ordered Hf2.5Zr0.5ZnO (Amm2, orthorhombic), pressurized to 8 GPa by DFT-r2SCAN => longest distance from Zr to its first shell of neighbours 2.253 Å, change in volume -4.524 %
Sn6SSeTe4 (Cm, monoclinic) by HISS+SOC => computed smallest direct gap 0.328 eV
MoNi7 (P-6m2, hexagonal) by EAM (force field) => lowest optical phonon at the zone centre (negative if imaginary) 82.13 cm⁻¹
PdCo3SiGe3 (Cm, monoclinic), -0.8% (100) biaxial strain by MACE-MPA-0 (machine-learned potential) => energy relative to the unstrained cell 1.105 meV/atom, mean in-plane stress, positive in tension -1.608 GPa
AlOBr (Pmmn, orthorhombic) by DSH => computed band gap 6.7 eV
La3Pt3InGaSn (Pm, monoclinic), -1.5% (100) biaxial strain by PET-OMAD-S (machine-learned potential) => volume 22 Å³/atom
Fe5Si (P4/mmm, tetragonal) by LDA (VWN) => density of states within about 0.2 eV of the Fermi level 1.028 states/eV per atom, spin polarisation near the Fermi level -15.64 %, largest spin moment on one atom 2.470 μB
InTi4NiSe8 (F-43m) by DFT-HSE06 => net magnetic moment 0.1 μB/atom
RbCuF6 (R-3, rhombohedral), in the RbAuF6 lattice by r2SCAN+rVV10 (remark: doubtful) => mean electron effective mass 5.25 m_e
Na5CuN2 (I4/mmm) by revTPSS => density of states within about 0.2 eV of the Fermi level 0.429 states/eV per atom
ordered ScP0.25As0.25Sb0.5 (P2/m, monoclinic) by PET-OMAD-S (machine-learned potential) => lowest optical phonon at the zone centre (negative if imaginary) 84.37 cm⁻¹
Ag2CuSn (P3m1, trigonal) by DFT-PBEsol => formation energy 0.2 eV/atom
ErIrSi3 (I4mm, tetragonal) by DFT-r2SCAN => formation energy -0.8 eV/atom
Co2Pt (C2/m, monoclinic), two-up, two-down spin sequence by MVS => net magnetic moment 0.0 μB/atom
ordered ZrW0.5Mo0.5 (P4mm, tetragonal) by BEEF-vdW => volume 19 Å³/atom
Na2SeO4 (Cmcm, orthorhombic), +1.5% uniaxial deformation along [010], cell otherwise fixed by HSE06@PBE => computed smallest direct gap 5.595 eV
CH4N2Te (Pnma) by TASK (remark: doubtful) => mean electron effective mass 1.55 m_e
RuF2Cl2 (Cmmm, orthorhombic) by DFT (LDA) (remark: not the ground state) => net magnetic moment 0.4 μB/atom
cubic CaMnO3 by PET-OMat-S (machine-learned potential) (remark: not the ground state) => volume 11 Å³/atom
PNO2F6 (C2/m, monoclinic), pressurized to 1 GPa by HSE06+D3 => volume 12 Å³/atom
Ge3Si2C (P3m1, trigonal) by PET-OMAD-S (machine-learned potential) => lowest optical phonon at the zone centre (negative if imaginary) 44.97 cm⁻¹
SrCrFeP2 (I-4m2, tetragonal) by TPSS => volume 17 Å³/atom
BaPdSn2 (Pnma, orthorhombic) by DFT-r2SCAN => volume 27 Å³/atom
ordered Pd4Te0.5Se0.5 (C2, monoclinic), +1% (001) biaxial strain by HSE03 => computed band gap 0.0 eV
Fe2IrB3 (R32, rhombohedral) by DFT-r2SCAN => volume 9 Å³/atom
PbS (Pm-3m), at 3 GPa by DFT-PBEsol => density of states within about 0.2 eV of the Fermi level 0.367 states/eV per atom, mean Fermi velocity 5.574 10⁵ m/s
Pb6STe5 (C2/m, monoclinic), +2% (010) biaxial strain, out-of-plane dimension fixed by DFT-HSE06 => computed band gap 1.1 eV
Sn2BO3Br (P321, trigonal) by AM05 => lowest optical phonon at the zone centre (negative if imaginary) 59.36 cm⁻¹
HfTiAsB (P6_3mc, hexagonal) by LDA (VWN) => density of states within about 0.2 eV of the Fermi level 0.336 states/eV per atom
In3Y4BN8 (P3m1), at 10 GPa by DFT-PBEsol => volume 15 Å³/atom
Hf2ZrNbO8 (C2/m, monoclinic) by DFT-PBEsol => formation energy -3.3 eV/atom
MgTaPd6 (P4/mmm, tetragonal) by DFT-HSE06 => computed band gap 0.0 eV